orthorhombic Zr4PdPt (Cmmm, No. 65); r²SCAN; ε″ (interband, 3 eV): 14; ε″ (interband, 5 eV): 13